crystal  case  method  remark  result
amorphous Ga-Zn-O with Ga:Zn = 1:1  O atom (bonded to 2 Ga and 1 Zn at 1.82 to 2.02 Å), defect-free, quenched sample 7  r2SCAN  such values missed their lab check; a learned potential made the glass  ¹⁷O C_Q 4.91 MHz; EFG asymmetry parameter η 0.27
amorphous phase of In-Ga-Zn-O with 3:2:1 cation stoichiometry  O atom (bonded to 2 In and 2 Zn at 1.91 to 2.28 Å), defect-free, quenched sample 5  HSE06 on r2SCAN geometries  such values missed their lab check; a learned potential made the glass  ¹⁷O C_Q 3.04 MHz
amorphous In-Ga-Zn oxide (In:Ga:Zn = 1:2:1)  O atom (bonded to 1 In, 1 Ga and 1 Zn; 3.30 Å from the defect) at interstitial H (charge -1; as H on metal; nearest metals Ga at 1.6 Å, Zn at 2.1 Å, In at 2.8 Å, Zn at 3.0 Å and Zn at 3.2 Å)  r2SCAN  such values missed their lab check; a learned potential made the glass; usually not the lowest form at this charge  ¹⁷O C_Q 4.30 MHz; EFG asymmetry parameter η 0.23
Ga2O3 in the amorphous phase  O atom (bonded to 3 Ga at 1.86 to 1.92 Å), defect-free, quenched sample 5  r2SCAN  such values missed their lab check; a learned potential made the glass  ¹⁷O C_Q 5.58 MHz; EFG asymmetry parameter η 0.33
amorphous Ga-Zn-O with Ga:Zn = 2:1  O atom (bonded to 3 Ga; 3.40 Å from the defect) at interstitial H (charge -1; as H on metal; nearest metals Ga at 1.5 Å, Zn at 2.2 Å, Ga at 2.7 Å, Ga at 3.2 Å and Zn at 3.7 Å)  r2SCAN  such values missed their lab check; a learned potential made the glass; usually not the lowest form at this charge  ¹⁷O C_Q 4.11 MHz; EFG asymmetry parameter η 0.18
amorphous phase of In-Ga-Zn-O with 4:1:1 cation stoichiometry  O atom (bonded to 2 In, 1 Ga and 1 Zn; 3.52 Å from the defect) at an O vacancy (charge 0; the missing O was bonded to 2 In, 1 Ga and 1 Zn; nearest metals Zn at 1.7 Å, Ga at 1.7 Å, In at 2.4 Å, In at 2.4 Å and Ga at 3.3 Å)  LAK on r2SCAN geometries  such values missed their lab check; a learned potential made the glass  ¹⁷O C_Q 2.38 MHz
amorphous In-Ga oxide (In:Ga = 1:5)  O atom (bonded to 2 Ga; to 1 In and 2 Ga without the defect; 3.68 Å from the defect) at interstitial H (charge +1; as a hydroxyl; nearest metals Ga at 2.4 Å, Ga at 2.5 Å, Ga at 2.7 Å, Ga at 2.7 Å and In at 3.5 Å)  LAK on r2SCAN geometries  such values missed their lab check; a learned potential made the glass; includes a lasting rearrangement of the glass; the sign means little, as η is near 1  ¹⁷O C_Q -4.52 MHz
amorphous In-Ga oxide (In:Ga = 1:2)  O atom (bonded to 1 In and 2 Ga; to 2 In and 1 Ga without the defect; 1.89 Å from the defect) at an O vacancy holding one H (charge +1; as H on metal; the missing O was bonded to 3 Ga; nearest metals Ga at 1.9 Å, Ga at 1.9 Å, Ga at 2.6 Å, In at 3.2 Å and Ga at 3.3 Å)  r2SCAN  such values missed their lab check; a learned potential made the glass  ¹⁷O C_Q 5.71 MHz; EFG asymmetry parameter η 0.45
amorphous In-Ga oxide (In:Ga = 2:1)  O atom (bonded to 2 In and 1 Ga at 1.86 to 2.15 Å), defect-free, quenched sample 3  r2SCAN  such values missed their lab check; a learned potential made the glass  ¹⁷O C_Q 6.18 MHz; EFG asymmetry parameter η 0.52
amorphous In-Ga oxide (In:Ga = 1:1)  O atom (bonded to 3 In and 1 Ga; 3.49 Å from the defect) at interstitial H (charge -1; as a hydroxyl; nearest metals Ga at 2.3 Å, Ga at 2.6 Å, In at 2.6 Å, Ga at 2.6 Å and In at 2.7 Å)  HSE06 on r2SCAN geometries  such values missed their lab check; a learned potential made the glass; metals trap two of the electrons, and in HSE06 such forms are almost never as stable as charge +1; includes a lasting rearrangement of the glass  ¹⁷O C_Q 1.92 MHz
amorphous phase of In-Ga-Zn-O with 1:4:1 cation stoichiometry  O atom (bonded to 1 In and 2 Ga; 3.80 Å from the defect) at an O vacancy holding one H (charge +1; as H on metal; the missing O was bonded to 1 In, 1 Ga and 1 Zn; nearest metals Ga at 1.9 Å, In at 2.1 Å, Zn at 2.2 Å, Ga at 3.5 Å and Zn at 3.6 Å)  HSE06 on r2SCAN geometries  such values missed their lab check; a learned potential made the glass  ¹⁷O C_Q 5.12 MHz
In2O3 in the amorphous phase  O atom (bonded to 4 In at 2.17 to 2.32 Å), defect-free, quenched sample 5  HSE06 on r2SCAN geometries  such values missed their lab check; a learned potential made the glass  ¹⁷O C_Q 1.95 MHz
amorphous In-Zn-O with In:Zn = 5:1  O atom (bonded to 3 In at 2.03 to 2.09 Å), defect-free, quenched sample 7  HSE06 on r2SCAN geometries  such values missed their lab check; a learned potential made the glass  ¹⁷O C_Q 5.51 MHz
amorphous In-Zn-O with In:Zn = 2:1  O atom (bonded to 3 In and 1 Zn at 2.08 to 2.27 Å), defect-free, quenched sample 5  r2SCAN  such values missed their lab check; a learned potential made the glass  ¹⁷O C_Q 1.81 MHz; EFG asymmetry parameter η 0.69
amorphous Ga-Zn-O with Ga:Zn = 5:1  O atom (bonded to 2 Ga and 1 Zn at 1.83 to 1.99 Å), defect-free, quenched sample 6  r2SCAN  such values missed their lab check; a learned potential made the glass  ¹⁷O C_Q 4.96 MHz; EFG asymmetry parameter η 0.50
amorphous In-Zn-O with In:Zn = 1:1  O atom (bonded to 2 In and 2 Zn at 1.96 to 2.23 Å), defect-free, quenched sample 6  HSE06 on r2SCAN geometries  such values missed their lab check; a learned potential made the glass; the sign means little, as η is near 1  ¹⁷O C_Q 1.81 MHz